Calculations on tetragonal Bi2GaIn [#122] with r2SCAN+rVV10 yield a bulk modulus B_0 of 41 GPa.
With DFT-r2SCAN, we obtain for orthorhombic ZnY3S2 [#63] a bulk modulus B_0 of 86 GPa.
With r2SCAN+rVV10, we obtain for La3SiSb [Cmmm] a bulk modulus B_0 of 57 GPa.
With DFT-r2SCAN, we obtain for orthorhombic tricalcium disilicate [#46] a bulk modulus B_0 of 92 GPa.
Calculations on tetragonal Ti2MgO4 [#76] with r2SCAN+U yield a bulk modulus B_0 of 162 GPa.
As measured, TiC (Fm-3m) has a bulk modulus of 242.2 GPa (rock-salt). Calculations on rock-salt titanium(IV) carbide with DFT-r2SCAN yield a bulk modulus B_0 of 264 GPa.
Calculations on orthorhombic Ga3Zr2 [#43] with DFT-r2SCAN yield a bulk modulus B_0 of 122 GPa.
Calculations on orthorhombic Pt3Hf2 [#63] with r2SCAN+rVV10 yield a bulk modulus B_0 of 202 GPa.
With DFT-r2SCAN, we obtain for tetragonal GaInMgTe4 [#82] a bulk modulus B_0 of 29 GPa.
Calculations on cubic ScLa3O [#221] with r2SCAN+rVV10 yield a bulk modulus B_0 of 60 GPa.
With DFT-r2SCAN, we obtain for Mo4Ru [R-3m] a bulk modulus B_0 of 277 GPa.
Calculations on monoclinic Tl3BSe2S [#11] with r2SCAN+rVV10 yield a bulk modulus B_0 of 22 GPa.
With r2SCAN+rVV10, we obtain for monoclinic In3RbS5 [#10] a bulk modulus B_0 of 43 GPa.
Calculations on Ca5Au2 [C2/c] with r2SCAN+rVV10 yield a bulk modulus B_0 of 33 GPa.
Calculations on cubic MoWV2 [#225] with DFT-r2SCAN yield a bulk modulus B_0 of 248 GPa.
With DFT-r2SCAN, we obtain for tetragonal ZnHf5Sb2 [#140] a bulk modulus B_0 of 128 GPa.
Calculations on rhombohedral InScTe3 [#160] with DFT-r2SCAN yield a bulk modulus B_0 of 23 GPa.
With r2SCAN+rVV10, we obtain for orthorhombic Th3C2O [#71] a bulk modulus B_0 of 159 GPa.
Calculations on cubic Rh7Mg4As6 [#229] with DFT-r2SCAN yield a bulk modulus B_0 of 149 GPa.
With DFT-r2SCAN, we obtain for tetragonal Th5Ge4S [#87] a bulk modulus B_0 of 95 GPa.
Calculations on orthorhombic Ag2Ba3Li3 [#63] with r2SCAN+rVV10 yield a bulk modulus B_0 of 17 GPa.
With r2SCAN+rVV10, we obtain for orthorhombic CuSe3Br [#53] a bulk modulus B_0 of 25 GPa.
With DFT-r2SCAN, we obtain for V4O9 [Pnma] a bulk modulus B_0 of 119 GPa.
Calculations on half-Heusler SnNiTh with DFT-r2SCAN yield a bulk modulus B_0 of 105 GPa.
With r2SCAN+rVV10, we obtain for tetragonal SnNi2Ti2 [#136] a bulk modulus B_0 of 163 GPa.
With DFT-r2SCAN, we obtain for rhombohedral IrNiF6 [#148] a bulk modulus B_0 of 46 GPa.
Calculations on 1T-titanium(IV) selenide [#164] with DFT-r2SCAN yield a bulk modulus B_0 of 27 GPa.
Calculations on Tl2ThTe3 [C2/m] with r2SCAN+rVV10 yield a bulk modulus B_0 of 31 GPa.
Calculations on walstromite (Ca2BaSi3O9) with DFT-r2SCAN yield a bulk modulus B_0 of 86 GPa.
With DFT-r2SCAN, we obtain for tetragonal Al7Co2Fe2 [#139] a bulk modulus B_0 of 162 GPa.
Calculations on tetragonal SnBeAg2Te4 [#121] with r2SCAN+rVV10 yield a bulk modulus B_0 of 48 GPa.
Calculations on rhombohedral Pb3Ba [#166] with DFT-r2SCAN yield a bulk modulus B_0 of 32 GPa.